First-principles data

Compound, System, Method, Remark, Result
RuH2(PF3)4 adsorbed on Ru(0001) precovered with 5.7 CO per nm², 1.59 nm² cell, r²SCAN+rVV10//rev-vdW-DF2, the same calculation in rev-vdW-DF2 missed its lab check on clean surfaces; it may split as it lands, binding energy to the surface (negative if bound) -2.55 eV
surface reaction cyclo[C(CC)CCHCHCHCH](ads) → cyclo[CCCHCHCHCH](ads) + C2(ads) on Mo(111), -, r²SCAN+rVV10//rev-vdW-DF2, the same calculation in rev-vdW-DF2 missed its lab check, "ETS − EIS, with the adsorbed reactant as initial state 0.80 eV"
a-In–Ga–Zn–O with cation ratio In:Ga:Zn = 2:1:1, "O atom (of a hydroxyl; neighbours Zn at 1.94 Å (which has 4 O), Zn at 2.10 Å (5 O), In at 2.21 Å (5 O); H at 1.060 Å; 1.06 Å from the defect) at interstitial H (charge -1; as a hydroxyl; nearest metals Zn at 2.1 Å, Zn at 2.3 Å, Ga at 2.3 Å, In at 2.7 Å and In at 3.0 Å)", r²SCAN ΔSCF, "a learned potential made the glass; it may ionize in a larger cell; metals trap two of the electrons, and in HSE06 such forms are almost never as stable as charge +1; without the cell's charged background, about 0.2 eV higher per unit of positive charge", ΔEB(O 1s) with respect to the pristine-film O average 0.13 eV
"hydroxylated HfO₂ (monoclinic) (1̄11), 2.3 terminal + 2.3 bridging OH/nm^2", "reaction O-Hf(NEtMe)3* → O-Hf(NEtMe)(NMeCHMe)* + HNEtMe (hydrogen transfer between ligands; following O-H* + Hf(NEtMe)4 → O-Hf(NEtMe)3* + HNEtMe; the grafted Hf is bonded to two O of the surface), A = 1.31 nm² per surface cell", rev-vdW-DF2//r²SCAN+rVV10, not checked against measurements, "reaction barrier referenced to the starting point of the path 1.49 eV; reverse activation energy from the adsorbed products 0.41 eV; Ea,overall incl. desorption (largest energy increase from any state to a later one) 2.19 eV"
"Si0.5Ge0.5(100)-(2×1), with one Cl on each dimer atom, after adsorbing 0.8 O per nm²", 1.23 nm² cell, HSE06//r²SCAN+rVV10, "a rebuilt layer, which a real surface needn't reach; one random arrangement of the alloy; r2SCAN+rVV10 missed its lab check on level shifts", valence band maximum of the slab's upper half relative to vacuum -6.63 eV; conduction band minimum of the slab's upper half relative to vacuum -4.77 eV
gas-phase reaction SeCl → Se + Cl, -, CCSD(T)//PBE0-D3(BJ), -, bond strength as the dissociation enthalpy at T = 298 K 249.9 kJ/mol
polar orthorhombic (Pca21) ZrO2 with Mg on 3.12% of the cation sites and compensating vacancies on 1.56% of the O sites, "(001) film at -2% biaxial strain, one quasi-random Zr31MgO63 cell, single domain, axis 1 the long one and 3 along the polarization as counted from fluorite", LDA, not checked against measurements, elastic stiffness C44 80 GPa; elastic stiffness C55 92 GPa; elastic stiffness C66 132 GPa
elemental silicon-I, "divacancy (V2) (Va_Si–Va_Si), minimum-energy configuration at every charge state", HSE06, the spin is unsure, "(+1/0) thermodynamic transition level above the valence band edge 0.17 eV; pressure dependence of the (+1/0) level above EV, d(ET − EV)/dP -25 meV/GPa; d(EC − ET)/dp, +1/0 level 7 meV/GPa"